amorphous Ga-Zn oxide (Ga:Zn = 5:1), Ga atom (bonded to 4 O; 3.31 Å from the defect) at an O vacancy with one H 2.2 Å away (charge -1; as H on metal; the missing O was bonded to 2 Ga and 1 Zn; the metals nearest to the vacant site are Ga at 1.6 Å, Ga at 1.7 Å, Zn at 2.4 Å, Ga at 3.0 Å and Ga at 3.1 Å) by r²SCAN (remark: such values missed their lab check; a learned potential made the glass; metals trap two of the electrons) => NQCC C_Q for Ga-71 18.2 MHz, ηQ 0.19
amorphous In-Ga-O with In:Ga = 1:5, Ga atom (bonded to 4 O at 1.83 to 1.92 Å), defect-free, quenched sample 6 by r²SCAN (remark: such values missed their lab check; a learned potential made the glass) => NQCC C_Q for Ga-71 20.1 MHz, ηQ 0.27